Calculations on GeSi2N4 (Pm) with PBE yield a lattice constant a of 7.812 Å, a lattice constant b of 2.996 Å and a lattice constant c of 7.841 Å.

Calculations on a Cl atom occupying a S lattice site (site 4 of 5) in ordered NbS1.25Se0.75 (P3m1) (6.67% Cl) with r2SCAN+D3(BJ) yield a lattice constant a of 3.375 Å, a lattice constant c of 24.96 Å, a mean distance from the doped site to its 3 nearest neighbours of 2.571 Å and a change in volume per atom of 0.157 %.